Calculated properties

ωB97M-V/SMD//B3LYP-D4 run on the aqueous cleavage of the Ge-O bond of Ge(OH)3-OGe(OH)3 (a cluster model of GeO2) by F⁻, 3 further explicit waters, etchant at 1 mol/L, associative path (remark: this method missed its lab check) finished: Gibbs energy change ΔG for forming the prereaction complex from the separated reactants at 25 °C = 1.6 kJ/mol, G(TS1) − G(separated reactants) for Ge–F formation at 25 °C = 12.9 kJ/mol, free energy of the adduct intermediate relative to the isolated reactants at 25 °C = -9.7 kJ/mol, Gibbs free energy of TS2 (Ge–O bond cleavage) relative to the separated reactants at 25 °C = 50.2 kJ/mol, Gibbs free energy of the product complex relative to the separated reactants at 25 °C = -1.2 kJ/mol
r2SCAN+rVV10 run on amorphous AlN, reaction Al-N + NH3 → Al-NH2 + H-N of one molecule with one Al-N bond, at one 2.06 Å bond picked for a low transition state, with the attacked Al bonded to 5 N, and the leaving N to 4 Al at angles of 99°, 116° and 137° to the bond, with the molecule beside it, before it reacts (remark: a learned potential made the glass; other bonds change too) finished: Bader charge on Al at the site of attack = 2.43 e, QTAIM charge of the leaving N atom = -2.31 e, net atomic charge of the molecule's N from Bader analysis = -1.52 e, transferred-H Bader charge = 0.46 e
ωB97M-V/SMD//B3LYP-D4 run on the aqueous cleavage of the Si-N bond of Si(NHSiH3)2F-NHSiH3 (a cluster model of silicon nitride) by HF with H3O⁺, 3 further explicit waters, etchant at 1 mol/L, its parts already together, associative path (remark: this method missed its lab check; ωB97M-V's Si-N barriers are far below those from measured etch rates) finished: gas-phase electronic contribution to the activation free energy at 25 °C = 47.6 kJ/mol, continuum solvation component of the Gibbs free energy barrier at 25 °C = 2.9 kJ/mol, contribution of the zero-point energy change to the free energy of activation at 25 °C = -9.8 kJ/mol, thermal enthalpy contribution to the Gibbs free energy of activation at 25 °C = 2.5 kJ/mol, entropy term (-TΔS) of the free energy barrier at 25 °C = -7.0 kJ/mol
DD-PBE0 run on N_O defect in a-Ga-Zn-O (Ga/Zn = 1/2), O site with Ga–O = 1.89 Å and Zn–O = 1.96, 2.01, 2.02 Å before defect formation (remark: a learned potential made the glass; not checked against measurements, and a related check on crystals missed; a single hole may be bound too weakly; one site in one model) finished: effective two-electron correlation energy (U_eff) = -0.19 eV
HSE06 on r2SCAN+rVV10 geometries run on tetragonal (P42/nmc) HfO2 with Ce on 6.25% of the cation sites, clamped to the polar phase's (001) plane at -1% biaxial strain, in its own lowest orientation, one quasi-random Hf30Ce2O64 cell (remark: not checked against measurements) finished: calculated band gap (counting any defect levels) = 4.29 eV
r2SCAN run on amorphous mixed oxide of indium, gallium and zinc in the atomic proportions 1:1:2, 90 O atoms, quenched, defect-free, sample ID 3 (remark: such values missed their lab check; a learned potential made the glass) finished: average absolute nuclear quadrupole coupling constant C_Q of ¹⁷O across all sites = 3.29 MHz, mean absolute ¹⁷O quadrupolar coupling constant C_Q over the 35 sites coordinated by 3 metal atoms = 4.45 MHz, mean absolute ¹⁷O quadrupolar coupling constant C_Q over the 55 sites coordinated by 4 metal atoms = 2.54 MHz
r2SCAN-D4//PBE0-D3(BJ) run on gaseous VF3 finished: energy of the broken-symmetry singlet relative to the triplet = 27.8 kJ/mol
HSE06 at r2SCAN's lattice run on beta-Si3N4 [P63/m], C on N's site next to interstitial O, charge +1, Cs symmetry finished: O-C bond distance at the defect site = 1.229 angstrom
r2SCAN + T-matrix and Boltzmann transport run on α-BeO, B substituting for Be, q = +1, n_def = 1 × 10²⁰ cm⁻³, no scattering by free carriers (remark: this method missed its lab check on dopants that give free carriers; the defect's scattering is probably a little low) finished: average phonon-defect scattering rate at 3 THz due to force-constant changes only = 0.031 ns⁻¹, average phonon-defect scattering rate at 4 THz due to force-constant changes only = 0.13 ns⁻¹, average phonon-defect scattering rate at 6 THz due to force-constant changes only = 1.1 ns⁻¹, average phonon-defect scattering rate at 8 THz due to force-constant changes only = 5.0 ns⁻¹, average phonon-defect scattering rate at 12 THz due to force-constant changes only = 42 ns⁻¹, average phonon-defect scattering rate at 16 THz due to force-constant changes only = 100 ns⁻¹
HSE06 band edges on the r2SCAN+rVV10 line-up run on short-circuited WSi2(001)/Hf0.5Zr0.5O2(001)/WSi2(001) capacitor with a ferroelectric Pca2_1 film and Si-terminated electrodes, 8 cation planes thick, ordered alloy, tetragonal WSi2 strained to fit the film, abrupt single-domain model, polarization counted from cubic fluorite (remark: this method missed its lab check) finished: n-type Schottky barrier with polarisation pointing away from the interface = 1.96 eV, electron injection barrier at the electrode to which the polarization points = 2.56 eV, p-type SBH (polarization away from the interface) = 3.83 eV, p-type SBH (polarization into the interface) = 3.23 eV
RPBE ΔSCF on r2SCAN+rVV10 geometries run on W(110) (clean surface), surface W atom (bonded to H and 10 W, and to C and Zr of the adsorbate; level with the adsorbate-free surface's top heavy atom) beside reacted Zr(NMe2)4 (split into C8H23N4Zr (on W) and H (on W)), adsorption density 0.88 nm⁻² (remark: its lab check passed, but had no case like this; other products may be lower) finished: EB(W 4f7/2) (EF = 0, calibrated to one experimental line) = 31.17 eV, binding energy offset of the tungsten 4f7/2 photoemission peak from the substrate's own peak = -0.22 eV
r2SCAN+rVV10//rev-vdW-DF2 run on bond scission in CCN* to give CN* and a carbon adatom on the Si-terminated IrSi(011) facet (axes ordered b < a < c) (remark: not checked against measurements) finished: ΔrE for separately adsorbed species = 0.68 eV
PBEsol ΔSCF on r2SCAN geometries run on 4H-SiC, O substituting for C complexed with O substituting for C, 4H polytype, charge +2, on the C site with 4 Si at 1.88 to 1.90 Å, atom: Si with 1 O at 1.80 Å, 2 C at 1.86 Å and 1 Si at 2.37 Å, 1.8 Å from the defect (remark: such values missed their lab check; the frozen core may make Si's shifts 10 to 20% too large) finished: Si 2p core-level shift relative to the same site in the perfect crystal = 1.24 eV, Si 2p binding energy minus its site-averaged value in the defect-free lattice = 1.22 eV
r2SCAN+rVV10 run on α-cristobalite SiO2(101) with 4.9 Si-H per nm², etch step (*O)3SiH + HF(g) + HF(g) → (*O)3SiF + HF(g) + H2(g) (HF replacing H, with a second HF as the proton's relay), lateral cell size: 1.63 nm² (remark: not checked against measurements) finished: E_coads (both molecules before reaction, negative when bound) = -0.78 eV, ΔE (separated reactants → separated products) = -1.50 eV, ΔE_rxn from isolated reactants to adsorbed products (before desorption) = -1.84 eV, ΔE_des for removal of both gas-phase products = 0.33 eV
RPBE-D3//r2SCAN+rVV10 run on EtSH adsorbed on hydroxylated monoclinic HfO2(001), with 7.6 bridging OH per nm², 0.95 intact molecules per nm² (remark: not checked against measurements) finished: E_ads (negative for stable adsorption) = -0.73 eV
r2SCAN+rVV10 run on otherwise H-saturated Si(001)(2×1) containing rebonded SB steps, reaction SbCl3(g) → SbCl2* + Cl* (dissociative adsorption) at two neighbouring rebonded atoms at a step's foot (bare Si and bare Si), 4.73 nm² simulation cell finished: ΔE_ZPE of the product state, referenced to the separated reactants = 0.04 eV
PBE0-D3(BJ)/SMD//B3LYP-D4 with 12 explicit outer waters run on reaction [Fe(H2O)6]³⁺ ⇌ [Fe(OH)(H2O)5]²⁺ + H⁺ in aqueous solution (remark: the same calculation in ωB97M-V/SMD missed its lab check; the method's mean absolute error on like measurements is 2.2 log units) finished: −log₁₀ Ka (T = 25 °C) = 0.6
PBEsol with a finer k-mesh on r2SCAN+rVV10 geometries run on short-circuited Mo(110)/HfO2(001)/Mo(110) capacitor with a monoclinic (P21/c) film, 8 cation planes thick, clamped to the polar phase's lattice, twofold axis a along the polar phase's long axis, bcc Mo strained to fit the film, abrupt single-domain model (remark: not checked against measurements) finished: total energy referenced to the corresponding polar-phase capacitor = -24 meV per formula unit
harmonic transition-state theory on optB88-vdW//rev-vdW-DF2 run on loss of a C atom from CCHCHCHCC* to the Ru(0001) surface, leaving CCHCHCHC* + C* (remark: the same calculation in rev-vdW-DF2 missed its lab check on barriers) finished: log10(kf/s⁻¹) at 200 °C = 4.9, log10(kf/s⁻¹) at 300 °C = 6.4, log10(kf/s⁻¹) at 400 °C = 7.4, log₁₀(k_−1/s⁻¹), reverse step, per site with θ = 1 for each reacting adsorbate, T = 300 °C = 0.1
scalar-relativistic r2SCAN run on isolated neutral Zn–Y atom pair, lowest state identified, spin-unrestricted SCF finished: number of excess majority-spin electrons at a distance of 0.6 Å = 5, number of excess majority-spin electrons at a distance of 0.7 Å = 3, number of excess majority-spin electrons at a distance of 0.8 Å = 3, number of excess majority-spin electrons at a distance of 0.9 Å = 3, number of excess majority-spin electrons at a distance of 1 Å = 3, number of excess majority-spin electrons at a distance of 1.1 Å = 3
RPBE run on interstitial O atom at the Ti(0001)/CoSi2(111) coincidence interface with Si termination on the CoSi2 side, 1 solute per 0.86 nm², 7:12 surface unit cell match, twist angle 10.9°, Ti strain -2.2% and -2.2% (remark: the same calculation in r2SCAN missed its lab check; an idealized interface, with no sites tried inside the Ti; the partner has distorted; the fracture surfaces are metastable; the interface was relaxed in a higher electronic state; the conductor would break within itself first) finished: Rice-Wang change in cleavage work per impurity atom (negative when embrittling), impurity left on the CoSi2 side of the cleaved interface = 2.76 eV
r2SCAN-D4//ωB97X-D3(BJ) run on the gas-phase dissociative electron attachment e⁻ + ZrF3(OH) → ZrF3 + OH⁻ (remark: not checked against measurements) finished: Eth (thermochemical, 0 K) = 3.80 eV
r2SCAN on r2SCAN+rVV10 geometries run on p(2×2) asymmetric-dimer phase of clean Si0.5Ge0.5(100), intact adsorbed hexafluoroacetylacetone (enol), adsorption density 0.82 nm⁻² (remark: one random arrangement of the alloy) finished: adsorption-induced vacuum level shift ΔE_vac (relative to the surface without adsorbate) = 0.09 eV
r2SCAN run on low-density a-InGaZnO4 (5.53 g/cm³) with interstitial H, structure 5, 168 atoms per cell (remark: a learned potential made the glass; the activation energy is too high, to judge by measurements) finished: percolation barrier for migration, referenced to the deepest site, charge +1 = 1.44 eV
a collision-limit estimate on ωB97M-V//PBE0-D3(BJ) run on gas-phase reaction Pt(EtCp)2 → Pt(EtCp) + EtCp (remark: not checked against measurements) finished: common logarithm of an upper bound on the high-pressure-limit rate constant in s⁻¹ at 200 °C = -15.3, common logarithm of an upper bound on the high-pressure-limit rate constant in s⁻¹ at 300 °C = -8.8, common logarithm of an upper bound on the high-pressure-limit rate constant in s⁻¹ at 400 °C = -4.3
r2SCAN+rVV10 run on vacancy-compensated antipolar Pbca-Hf0.5Zr0.5O2 (3.12 cation% Al, 3.12 cation% Y, 1.56% of O sites vacant), fully relaxed, single Hf15Zr15AlYO63 SQS (remark: not checked against measurements) finished: energy above the polar orthorhombic phase (Pca2_1) = -16.7 meV per formula unit
r2SCAN run on amorphous In-Ga-Zn oxide (In:Ga:Zn = 3:2:1), In atom (bonded to 5 O; 2.84 Å from the defect) at an O vacancy (charge +2; the missing O was bonded to 2 In, 1 Ga and 1 Zn; nearest metals Zn at 2.5 Å, In at 2.8 Å, Ga at 2.8 Å, In at 3.3 Å and In at 3.5 Å) (remark: such values missed their lab check, which had only other elements; a learned potential made the glass; includes a lasting rearrangement of the glass) finished: ¹¹⁵In NQCC (C_Q) = -397 MHz, EFG asymmetry parameter η = 0.09
scalar-relativistic LDA run on isolated neutral Ga–Sr atom pair, lowest state found, impact parameter b = 0, vs. Ecm (remark: not checked against measurements) finished: r_min at 1000 eV = 0.609 angstrom, r_min at 3000 eV = 0.4251 angstrom
harmonic transition-state theory on optB88-vdW//rev-vdW-DF2 run on reaction Hhfac* → hfac* + H* on Ir(211), Hhfac: hexafluoroacetylacetone (enol), hfac: hexafluoroacetylacetonate (remark: the same calculation in rev-vdW-DF2 missed its lab check on barriers) finished: log10(kf/s⁻¹) at 200 °C = 6.0, log10(kf/s⁻¹) at 300 °C = 7.2, log10(kf/s⁻¹) at 400 °C = 8.1, log₁₀(k_−1/s⁻¹), reverse step, per site with θ = 1 for each reacting adsorbate, T = 300 °C = 2.3, log₁₀ of the surface reaction probability per collision from the gas phase at 300 °C = 0.0
PBEsol on HSE06 geometries run on zinc blende GaP [F-43m], Ga vacancy complexed with a P vacancy, charge -1, spin 1/2, about Cs symmetry, nucleus: Ga with 3 P at 2.33 to 2.34 Å, with the most spin, mean of 2 alike (remark: this charge is never the stable one; the isotropic part lacks core polarization) finished: ⁶⁹Ga isotropic hyperfine coupling = 202 MHz, axial hyperfine coupling constant b of ⁶⁹Ga (with A∥ = a + 2b) = 41.4 MHz
harmonic transition-state theory on RPBE//rev-vdW-DF2 run on CH3O* → HCHO* + H* on the Si-terminated TaSi2(10-12) surface finished: log10(kf/s⁻¹) at 200 °C = -3.2, log10(kf/s⁻¹) at 300 °C = -0.5, log10(kf/s⁻¹) at 400 °C = 1.5
B3LYP-D4/C-PCM run on transition state in the aqueous oxidation of the Ge-Ge bond of GeH(GeH3)(OH)-GeH3 (a cluster model of germanium) by HO2⁻, 3 further explicit waters, etchant at 1 mol/L, one-step oxidation; at this point: 2 Ge-O bonds form, Ge-Ge breaks, O-O breaks and H transfer finished: Ge–Ge distance to the leaving group = 2.635 angstrom, imaginary frequency (absolute value) = 467 cm⁻¹, d(Ge–O) of the forming bond = 1.913 angstrom, angle between the forming bond and the leaving-group bond = 67 deg